Simulation summary

According to r2SCAN+rVV10, the reaction WF5* → WF4* + F* (further dissociation; following WF6 → WF5* + F*; the grafted W is bonded to three Ru of the surface) on pristine Ru(0001) surface (1.01 nm² cell) has a net Bader charge of the reacting Ru atom at the saddle point of -0.26 e, a net Bader charge of the reacting W atom at the saddle point of 2.41 e and a net Bader charge of the reacting F atom at the saddle point of -0.66 e.